{"compound": "CuTiPS5", "space_group": "P-1", "method": "hybrid DFT (HSE06)", "calculated minimum direct energy gap [eV]": 1.43, "calculated band gap including spin-orbit coupling [eV]": 1.40}
{"compound": "AgNb3O8", "space_group": "Ibam", "method": "DFT (r2SCAN)", "single-crystal elastic constant C44 [GPa]": 13.7, "single-crystal elastic constant C55 [GPa]": 55.2, "single-crystal elastic constant C66 [GPa]": 127}
{"compound": "monoclinic KSnVSe4 (potassium tin vanadium selenide)", "space_group": "Pm, #6", "method": "r2SCAN+rVV10", "electron effective mass along b [mₑ]": 0.41, "effective mass of electrons along the crystallographic c axis [mₑ]": 6.9}
{"compound": "AcMnO4", "space_group": "I41/amd", "method": "r2SCAN+U", "energy separation to the next valence band of the same spin [eV]": 0.21}
{"compound": "cubic intermetallic Zr7Sn", "space_group": "Fm-3m, #225", "method": "DFT (r2SCAN)", "CIELAB lightness L*": 77, "a* (CIELAB colour)": -1, "CIELAB b*": -2, "C* value in CIELAB color space": 2}
{"compound": "orthorhombic intermetallic BaAg6Zn6", "space_group": "Immm, #71", "method": "DFT (r2SCAN)", "ΔHf [eV atom⁻¹]": -0.11}
{"compound": "cubic YbNiH3 (ytterbium nickel hydride)", "space_group": "Pm-3m, #221", "method": "DFT (r2SCAN)", "absorptive part of the interband relative permittivity at 0.5 eV": 103, "absorptive part of the interband relative permittivity at 0.75 eV": 27, "absorptive part of the interband relative permittivity at 1 eV": 6.1, "absorptive part of the interband relative permittivity at 1.25 eV": 2.1, "absorptive part of the interband relative permittivity at 1.5 eV": 1.0, "absorptive part of the interband relative permittivity at 2 eV": 4.8}
{"compound": "monoclinic intermetallic YAuZn11", "space_group": "C2/m, #12", "method": "DFT (r2SCAN)", "B0 [GPa]": 100}